First-principles data

Ag₈In₃ (#12) was studied in BEEF-vdW, where its electronic density of states near the Fermi level (within about 0.4 eV) equals 0.278 states/eV per atom.
K2HfTaO6 (Fm-3m) was studied in r2SCAN+SOC, where its electronic density of states near the Fermi level (within about 0.4 eV) equals 0.490 states/eV per atom.
Y substituting for U (Y_{U}) in cubic Laves phase UIr₂ (1 in every 8 substituted) was studied in r2SCAN meta-GGA, where its electronic density of states near the Fermi level (within about 0.4 eV) equals 1.143 states/eV per atom, its degree of spin polarisation around EF equals 31.90 % and its largest on-site spin moment equals 2.121 Bohr magnetons.
A neutral Sc vacancy defect (Vac_{Sc}) in ScNiAl (#157) (27-atom simulation cell) was studied in DFT (PBEsol), where its electronic density of states near the Fermi level (within about 0.4 eV) equals 0.695 states/eV per atom.